First-principles data

With B3LYP, we obtain for GeS2 (space group P42/nmc) a theoretical bandgap of 2.52 eV. Experiment gives GeS2 (phase not stated) a band gap of 3.4 eV.